DFT results

[DD-PBE0 on HSE06 geometries] diamond cubic Si (Fd-3m), substitutional Ag atom adjacent to the H interstitial (Ag_Si–Hᵢ), +1 charge state, S = 1/2, symmetry close to C1: net spin on all the Ag atoms = 0.12 electrons, net spin on all the H atoms = 0.03 electrons, net spin on all the Si atoms = 0.85 electrons